DFT results

* GaAl4As4Sb in I-4m2, (100) surface, 4.1 Å film: r²SCAN+rVV10 ionisation energy 5.27 eV
* Pb5Sn2Se7 in C2/m, I substituting for Se (site 4 of 4), 1 in 14: r²SCAN (remark: doubtful: two programs disagree under PBEsol) b 30.45 Å
* magnesium cyanamide in R-3m, #166, substitutional Ge on the N site (Ge<sub>N</sub>), substitution level 1/32: LDA computed largest spacing between adjacent energy levels near the Fermi level 2.037 eV, computed gap between the highest occupied and lowest unoccupied levels 0.000 eV
* Rh<sub>3</sub>Ga<sub>2</sub>Al<sub>2</sub> in R-3m, #166: PET-OMat-S (machine-learned potential) C<sub>44</sub> 34.38 GPa, polycrystalline Poisson's ratio ν (Hill average) 0.346, longitudinal sound speed in the polycrystalline material 5.225 km s⁻¹, transverse elastic wave velocity in the polycrystal 2.538 km s⁻¹, θ<sub>D</sub> from elastic constants 343.3 K